Simulation summary

Within r²SCAN, an H-containing O vacancy near the interface of Al₂O₃ on an As-terminated In₀.₅Ga₀.₅As(001) surface (a-Al₂O₃ region, 5.2 Å from interface 1 (top face of As-terminated In₀.₅Ga₀.₅As(001) facing Al₂O₃)) (remark: one site in one model; not checked against measurements) is found to have a detachment energy of hydrogen as a free atom, with the charge state staying at +1 of 3.55 eV.
Within optB86b-vdW, a bilayer of GaSe-type Ga2SSe (Se-Ga-Ga-S from the bottom) on HfS2 in AbC AccA stacking (atomic planes listed from the bottom, A/B/C for anions, layers strained to share one in-plane unit cell) (remark: not checked against measurements) is found to have a VBM energy with the top-side vacuum level set to zero of -6.256 eV and an energy of the conduction band bottom with the top-side vacuum level set to zero of -5.471 eV.
Within HSE06 on r2SCAN+rVV10 geometries, Y-doped antipolar orthorhombic Pbca HfO₂ with 12.5% Y on the cation sites and 3.12% charge-compensating O vacancies on the O sites (film constrained in plane to the (111) net of the polar phase, biaxially strained by 0%, own lowest-energy orientation, alloy modeled by one Hf₂₈Y₄O₆₂ SQS) (remark: not checked against measurements) is found to have a relative energy with respect to the ferroelectric Pca2_1 film of -1.4 meV per formula unit.
Within r²SCAN, Fe on Al's site in InAlP2 (P-4m2) is found to have a Fe–P nearest-neighbour bond length for charge 0 of 2.35 Å, a displacement of Fe from the lattice site in charge state 0 of 0.00 Å, a Fe–P nearest-neighbour bond length for charge -1 of 2.35 Å, a displacement of Fe from the lattice site in charge state -1 of 0.00 Å, a Fe–P nearest-neighbour bond length for charge -2 of 2.32 Å and a displacement of Fe from the lattice site in charge state -2 of 0.01 Å.
Within r2SCAN+rVV10//rev-vdW-DF2, the reaction MoCp(CO)2(NO)* + H* → Mo(CO)2(NO)* + CpH* on Mo(321) precovered with 10.8 H per nm² (simulation cell of 1.67 nm² in the surface plane) (remark: the same calculation in rev-vdW-DF2 missed its lab check on clean surfaces' barriers; the layer rearranges into a higher form than its reference, and a lower one may exist; only an estimate, as no saddle converged; the clean surface's cell may differ in width; the clean surface's value is doubtful; further bonds break past the saddle) is found to have a TS energy shift, covered minus clean surface, gas-referenced of 3.63 eV.
Within rev-vdW-DF2//r2SCAN+rVV10, a reconstructed hydroxylated tetragonal SrTiO₃(001), SrO-terminated, with OH bridging two Sr and lattice OH, after replacing 6.6 OH per nm² by Br (lateral cell area of 1.21 nm²) (remark: a rebuilt layer, which a real surface needn't reach) is found to have a vacuum-level shift ΔE_vac from the unmodified surface, with the slab-interior potential as reference of 2.77 eV.
Within binary-encounter-Bethe (BEB) theory on Hartree-Fock orbitals with an ωB97M-V threshold, gaseous PEt (name: ethylphosphorus) (remark: this method missed its lab check) is found to have a maximum total electron ionization cross section σ_max of 9.45 Å².
Within HSE, the scandium–yttrium complex (ScAl–YAl) in wurtzite AlN (minimum-energy configuration at every charge state) (remark: the pair may not be bound; not checked against measurements) is found to have a lowest principal value of the elastic dipole tensor for q = +1, EF = E_VBM (positive = expansive) of 22.9 eV, a middle eigenvalue of the elastic dipole tensor, charge state +1, EF at the valence band maximum (positive for lattice expansion) of 25.2 eV and a most positive principal value of the elastic dipole tensor for charge state +1, Fermi level pinned at the VBM (positive for an expansive defect) of 27.4 eV.
Within r2SCAN-D4//ωB97X-D3(BJ), the reactant complex of the gas-phase ligand exchange AlH(CH3)2 + Si(CH3)3(N(CH3)2) → Al(N(CH3)2)(CH3)2 + SiH(CH3)3 (spin singlet) (remark: not checked against measurements) is found to have a 298 K enthalpy referenced to the isolated reactants of -109.1 kJ/mol.
Nickel-site beryllium (BeNi) in NiSi₂ (Fm3̄m, #225) was studied in PBEsol on r2SCAN geometries (remark: not checked against measurements), where its solution energy of Be relative to bulk Be and bulk Ni equals 2.17 eV.
An In atom (bonded to 5 O at 2.08 to 2.27 Å) in amorphous indium gallium zinc oxide with an atomic ratio of In:Ga:Zn = 2:1:2 (quenched sample no. 7, free of defects) was studied in r²SCAN (remark: such values missed their lab check, which had only other elements; a learned potential made the glass), where its ¹¹⁵In nuclear quadrupole coupling constant (C_Q) equals 127 MHz and its EFG asymmetry parameter η equals 0.88.
An O atom (bonded to 1 In and 2 Ga; 2.60 Å from the defect) at interstitial H (charge -1; as H on metal; nearest metals In at 1.9 Å, Ga at 1.9 Å, Zn at 2.6 Å, Ga at 2.8 Å and Zn at 3.1 Å) in amorphous indium gallium zinc oxide with an atomic ratio of In:Ga:Zn = 1:4:1 was studied in r²SCAN (remark: such values missed their lab check; a learned potential made the glass; usually not the lowest form at this charge; includes a lasting rearrangement of the glass), where its C_Q (e²qQ/h) of ¹⁷O equals 4.80 MHz and its EFG asymmetry parameter η equals 0.20.
thermal ALD of Ni2Si on Ni-terminated δ-Ni2Si(100) (axes b < a < c) from Ni(iPr-dad)2, then SiH2I2 (doses: 10 Pa for 2 s then 100 Pa for 10 s, with 5 s purges, iPr-dad: 1,4-diisopropyl-1,4-diazabutadiene) was studied in a mean-field microkinetic model on optB88-vdW//rev-vdW-DF2 (worse than guessing on published processes) (remark: this model missed its lab check; growth from the precursor alone may be false; the model has no sink for the precursor's carbon, so any that stays limits growth; some by-products' volatility is assumed; saturation is unsure, as dense layers rebuild the surface; unlimited, CVD-like growth from an endless supply of gas, off the film's composition, with solid C favoured), where its net number of Ni atoms deposited per unit area per cycle at 200 °C equals 0.82 atoms/nm² and its net number of Si atoms deposited per unit area per cycle at 200 °C equals 1.6 atoms/nm².
Within r2SCAN+rVV10, a surface Ta atom (bonded to 10 Ta, and to 2 Si of the adsorbate; 0.1 Å below the adsorbate-free surface's top heavy atom) beside reacted Si2Cl6 (split into ClSi (on Ta), 5 × Cl (on Ta) and Si (on Ta)) on adsorbate-free Ta(110) (0.81 nm⁻² coverage) (remark: other products may be lower) is found to have a length of the shortest tantalum–tantalum bond of 2.72 Å, a longest Ta–Ta bond of 3.46 Å, a closest Ta–Si contact distance to the adsorbate of 2.44 Å and a max. Ta-Si bond length (substrate-adsorbate) of 2.49 Å.
A free-standing 1.31 nm thick (0001) film of TaSi₂ (P6₂22, #180) (number of atomic layers: 6, T: 300 K, transport axis: [101̄0]) was studied in RPBE on rescaled r2SCAN geometries (remark: not checked against measurements), where its ballistic conductance per unit width at E − EF = -0.2 eV equals 9.45 G₀/nm, its ballistic conductance per unit width at E − EF = -0.1 eV equals 9.30 G₀/nm, its ballistic conductance per unit width at E − EF = +0.1 eV equals 9.65 G₀/nm and its ballistic conductance per unit width at E − EF = +0.2 eV equals 9.30 G₀/nm.
Within r²SCAN, platinum diffusion via vacancies in Ni₂Al₃ (P3̄m1, #164) (substituting for Al, as a complex with a vacant Al site) (remark: this method missed its lab check; an upper bound) is found to have an activation energy for diffusion with a frozen-in vacancy concentration of 1.04 eV.
Within r2SCAN+rVV10, the band of the symmetric Ru-F stretch of F bonded to three Ru (one mode per cell) at the reacting site after the step WF6 → WF5* + F* on adsorbate-free Ru(0001) (lateral cell size 1.0 nm²) (remark: not checked against measurements; the product may have lower forms) is found to have an integrated IR absorption intensity per cell, polarised along the surface normal of 6.1 km/mol.
a short-circuited TiN(111)/ZrO₂(001)/TiN(111) capacitor with a polar Pca2_1 film and Ti-terminated electrodes (8 cation planes thick, rock-salt TiN strained to fit the film, abrupt single-domain model, polarization counted from cubic fluorite, with 1/2 O removed and 1/2 F added for each outermost cation at its top interface, polarized toward the top interface) was studied in spin-polarized r2SCAN+rVV10 on geometries relaxed without spin (remark: not checked against measurements; includes any change in the interface's reconstruction), where its energy change from the stoichiometric interface (relative to O2 and F2 at 0 K, uncorrected) equals 0.48 eV per O replaced.
Within r2SCAN+rVV10, wurtzite GaN doped with 33.3% Gd on the cation sites ((0001) film, +3% biaxial strain, Ga₃₂Gd₁₆N₄₈ SQS cell, homogeneous polarization switching via the h-BN-like structure) (remark: 4f levels left out) is found to have an average volume per cation in the transition-state structure of 26.63 Å3, a lattice parameter ratio c/a of the transition-state structure of 1.427 and a theoretical E_gap (at the transition state) of 1.50 eV.
Within LAK on r2SCAN geometries, an In atom (bonded to 6 O; to 5 O without the defect; 2.70 Å from the defect) at interstitial H (charge -1; as a hydroxyl; nearest metals In at 2.4 Å, In at 2.7 Å, In at 2.8 Å, In at 2.8 Å and Zn at 3.2 Å) in amorphous oxide of In and Zn in the atomic ratio 5:1 (remark: such values missed their lab check, which had only other elements; a learned potential made the glass; it may ionize in a larger cell; metals trap two of the electrons, and in HSE06 such forms are almost never as stable as charge +1; includes a lasting rearrangement of the glass) is found to have a ¹¹⁵In nuclear quadrupole coupling constant (C_Q) of -221 MHz.
one Ne atom on free-standing monolayer 1H-MoS2 with a vacancy of one Mo and three of its S neighbours (cut from the upper face) was studied in transition-state theory on RPBE-D3(0) on r2SCAN+rVV10 geometries (remark: not checked against measurements; the defect has reconstructed, with an atom moved to another site; rough, by a factor of ten or more; no tunnelling), where its log10(rate/s⁻¹) for single-pore barrier crossing from the gas (p = 1 bar, T = 25 °C) equals -43.3 and its log10(rate/s⁻¹) for single-pore barrier crossing from the gas (p = 1 bar, T = 400 °C) equals -15.6.
Within RPBE//rev-vdW-DF2, the reaction Ni(dmap)2* → Ni(dmap)* + dmap* on Ni/Si-terminated NiSi(111) precovered with 13.0 Si per nm² (1.54 nm² cell, dmap: 1-dimethylamino-2-propoxide) (remark: this method puts whole depositions too far uphill; the surface itself rearranges; the search may have missed a lower arrangement of the layer) is found to have a reaction energy with each species adsorbed separately of -3.19 eV.
Within r2SCAN+rVV10, hexafluoroacetylacetone (enol) adsorbed on bare Ti(0001) (coverage 0.84 per nm², intact) (remark: the slab's magnetism is unchecked; the slab's magnetism is probably much exaggerated; at best metastable, as a reacted form is lower in r2SCAN+rVV10) is found to have a change in work function on adsorption (ΔΦ) of 0.08 eV and a magnitude of the net Hirshfeld spin moment on the adsorbate of 0.23 Bohr magnetons.
an intermediate of the gas-phase ligand exchange Ta((CH3)3CN)(N(CH3)2)3 + BH3 → TaH((CH3)3CN)(N(CH3)2)2 + BH2N(CH3)2 (spin multiplicity 1, containing both the breaking and the forming bonds) was studied in PW6B95-D3(BJ)//ωB97X-D3(BJ) (remark: not checked against measurements), where its 298 K enthalpy referenced to the isolated reactants equals -194.9 kJ/mol.